Simulation summary

HfZrMoZn in P4mm, no. 99 by r2SCAN => atomic volume 18.4 Å³ per atom
RhBiSb in P21/c, no. 14 by r2SCAN => atomic volume 23.9 Å³ per atom
Y2Pt3AuGa4 in P-4m2, no. 115 by r2SCAN => atomic volume 18.7 Å³ per atom
K2Ag2F5 in C2/m by r2SCAN => atomic volume 17.7 Å³ per atom